| Compound | Symmetry | Method | Result |
|---|---|---|---|
| Hf₂FeZn | P4/mmm, no. 123 | r2SCAN meta-GGA | elastic constant (C11) 204 GPa; elastic constant (C12) 90.1 GPa; elastic constant (C13) 92.0 GPa; elastic constant (C33) 194 GPa; elastic constant (C44) 61.4 GPa; elastic constant (C66) 71.0 GPa |
| BaPdBi₂ | Cmcm, no. 63 | r2SCAN+rVV10 | states at Fermi level with spin-orbit coupling 0.35 per eV per atom |
| Pt₂Cu₂ZnGa₂ | C2/m, no. 12 | r2SCAN meta-GGA | formation energy -0.40 eV/atom |
| Na₂SbBr₅ | C2, no. 5 | HSE06 hybrid DFT | computed band gap 1.97 eV |
| Ti₃CSb | Cmcm, no. 63 | r2SCAN meta-GGA | interband ε2 (3 eV) 13; interband ε2 (5 eV) 12 |
| Ni₂Pt₂Cu | Immm, no. 71 | r2SCAN meta-GGA | reflectance (450 nm) 63 %; reflectance (550 nm) 66 %; reflectance (633 nm) 70 %; reflectance (650 nm) 71 % |
| Sr₃PoO₆ | P2₁/c, no. 14 | r2SCAN meta-GGA | hole mass (at 10° from the normal to the ab plane) 3.6 m_e; hole mass (along b) 4.2 m_e; hole mass (at 10° from a) 7.2 m_e |
| Ga-1212 (Sr₂PrCu₂GaO₇) | - | r2SCAN+U | volume 13.4 Å³/atom |
| HoB2C2 | P4/mbm | r2SCAN meta-GGA | colour CIELAB (L*) 60; colour CIELAB (a*) 18; colour CIELAB (b*) 12; colour CIELAB (C*) 22 |
| HfTaVO6 | P42nm | r2SCAN+U | nearest neighbours (Ta–O) 1.98 Å; nearest neighbours (V–O) 2.02 Å; nearest neighbours (Hf–O) 2.06 Å |
| TiPt₁₂Ga₃ | P4/mmm, no. 123 | r2SCAN meta-GGA | nearest neighbours (Pt–Ga) 2.72 Å; nearest neighbours (Pt–Pt) 2.74 Å; nearest neighbours (Ti–Pt) 2.74 Å |
| La₃GaO | Pm3̄m, no. 221 | r2SCAN+rVV10 | colour CIELAB (L*) 82; colour CIELAB (a*) 4; colour CIELAB (b*) 0.00; colour CIELAB (C*) 4 |